Crystal & Symmetry & System & Functional & Remark & Substitutional energy [eV] \\
\hline
monoclinic AsNbPTa & Pc & hafnium incorporated on the niobium sublattice (Hf(Nb)), 1 in 8 & PBEsol & doubtful: it includes the strain energy of another functional's geometry & -0.2 \\
rhombohedral GaN2Sc & R-3m & sulfur incorporated on the nitrogen sublattice (S(N)), 1 in 14 & PBEsol & doubtful: it includes the strain energy of another functional's geometry & 2.0 \\
triclinic Al3GaO6 & P1 & silicon incorporated on the aluminum sublattice (Si(Al)) (site 2 of 3), 1 in 9 & PBEsol & doubtful: it relaxed to a cell whose proportions differ from the given one's by over 8% & 3.5 \\
hexagonal MoSSe & P-6m2 & antimony incorporated on the selenium sublattice (Sb(Se)), under +2% of biaxial strain in the (0001) plane, 1 in 8 & revPBE & doubtful: it includes the strain energy of another functional's geometry & 1.9 \\
tetragonal dinickel boride (Ni2B) & I4/mcm & copper incorporated on the nickel sublattice (Cu(Ni)), 1 in 16 & MACE-MPA-0 (machine-learned potential) & - & 0.6 \\
rhombohedral Ga2InO6Sc & R3 & aluminum incorporated on the gallium sublattice (Al(Ga)) (site 1 of 2), 1 in 8 & PBEsol & - & -2.9 \\
CsHg2 & Fd-3m & K substituting for Cs, 1 in 8 & optB88-vdW & doubtful: it includes the strain energy of another functional's geometry & 0.0 \\
hexagonal N2S2SiV2 & P-6m2 & selenium incorporated on the nitrogen sublattice (Se(N)) (3-fold site), under -2.4% of biaxial strain in the (0001) plane (on the ordered crystal's own axes), 1 in 8 & PBE & - & 7.9 \\
monoclinic CrSi4W & C2/m & cobalt incorporated on the chromium sublattice (Co(Cr)), 1 in 6 & MACE-MPA-0 (machine-learned potential) & - & 1.2 \\
rhombohedral GeSn & R-3m & tantalum incorporated on the tin sublattice (Ta(Sn)), 1 in 14 & optB88-vdW & doubtful: it includes the strain energy of another functional's geometry & 3.0 \\
2H-molybdenum diselenide & - & antimony incorporated on the molybdenum sublattice (Sb(Mo)), 1 in 8 & PBE & doubtful: it includes the strain energy of another functional's geometry & 4.5 \\
TiMoAl10 & R-3 & Sn substituting for Al (next to 9 Al and 3 Ti), 1 in 40 & BLYP & doubtful: it includes the strain energy of another functional's geometry & 1.2 \\
hexagonal CsMgCl3 & P63/mmc & Rb substituting for Cs, 1 in 6 & PBE & - & 0.2 \\
hexagonal rubidium arsenide (Rb3As) & P6_3/mmc & sulfur incorporated on the arsenic sublattice (S(As)), 1 in 6 & SCAN & doubtful: it includes the strain energy of another functional's geometry & -1.4 \\
trigonal Mo2STe3 & P3m1 & antimony incorporated on the sulfur sublattice (Sb(S)), 1 in 4 & RPBE & doubtful: it includes the strain energy of another functional's geometry & 1.4 \\
orthorhombic N4Ti3Zr & Cmmm & phosphorus incorporated on the nitrogen sublattice (P(N)) (next to 5 Ti and 1 Zr), 1 in 16 & MACE-MPA-0 (machine-learned potential) & - & 2.0 \\
PdPb2 & I4/mcm & Ga substituting for Pb, 1 in 16 & PBEsol & doubtful: it includes the strain energy of another functional's geometry & 0.0 \\
Ba2CuHgS4 & P4/mmm & Ga substituting for Hg, 1 in 4 & PBE+D3(BJ) & doubtful: it includes the strain energy of another functional's geometry & 0.3 \\
ScIn2AlO6 & R3 & Cd substituting for Al, 1 in 4 & MACE-MPA-0 (machine-learned potential) & - & 5.9 \\
orthorhombic C3GeSi4 & Amm2 & arsenic incorporated on the germanium sublattice (As(Ge)), 1 in 4 & r2SCAN & - & -0.7 \\
MoVS2Se2 & P-6m2 & Cl substituting for S, 1 in 8 & PET-OMat-S (machine-learned potential) & doubtful: it includes the strain energy of another functional's geometry & -0.7 \\
trigonal MoP3TaW & P3m1 & arsenic incorporated on the phosphorus sublattice (As(P)) (next to 3 Ta and 3 W), 1 in 12 & r2SCAN & - & 1.0 \\
rhombohedral C2SiSn & R3m & aluminum incorporated on the silicon sublattice (Al(Si)), 1 in 7 & PBEsol & doubtful: it includes the strain energy of another functional's geometry & 0.7 \\
rhombohedral Hf3N4Ti & R-3m & sulfur incorporated on the nitrogen sublattice (S(N)) (next to 6 Hf), 1 in 16 & PBE & - & 3.1 \\
hexagonal S2Se2TaW & P-6m2 & antimony incorporated on the selenium sublattice (Sb(Se)), 1 in 8 & rev-vdW-DF2 & - & 2.2 \\
RbZn4As3 & P4/mmm & Si substituting for As (8-fold site), 1 in 12 & PBEsol & doubtful & 0.5 \\
rhombohedral lithium thioantimonite (Li3SbS3) & R-3 & silicon incorporated on the antimony sublattice (Si(Sb)), 1 in 4 & PBEsol & - & 0.4 \\
trigonal Ge4Si3Sn & P3m1 & aluminum incorporated on the tin sublattice (Al(Sn)), 1 in 4 & r2SCAN & doubtful: it includes the strain energy of another functional's geometry & -0.4 \\
orthorhombic S3SeSn2 & Ima2 & bismuth incorporated on the selenium sublattice (Bi(Se)), 1 in 4 & LDA & doubtful & 1.3 \\
monoclinic B6N5P & Cm & sulfur incorporated on the nitrogen sublattice (S(N)) (site 3 of 5), 1 in 15 & PBE & - & 5.6 \\
tetragonal Mo2Zr & I4_1/amd & titanium incorporated on the zirconium sublattice (Ti(Zr)), under -0.8% of biaxial strain in the (001) plane, 1 in 8 & r2SCAN & - & 0.4 \\
Al2AsSb & P-4m2 & S substituting for As, 1 in 8 & PBEsol & - & 0.2 \\